Calculated properties

Within r2SCAN+rVV10, the reaction OH* + phenol → OPh* + H2O (surface group's replacement) on α-cristobalite SiO2(101) with 4.9 single silanols per nm² (1.63 nm² cell) is found to have a Si–O interatomic distance for the new bond in the product structure of 1.63 Å.
The reaction Si2Cl6 → SiCl3* + SiCl3* (dissociative adsorption; SiCl3 = trichlorosilyl) on bare Cu2O(111) (slab area 1.24 nm² per cell) was studied in r2SCAN+rVV10 (remark: other bonds change too), where its Si–O interatomic distance for the new bond in the product structure equals 1.58 Å and its Si–Cu interatomic distance for the new bond in the product structure equals 2.20 Å.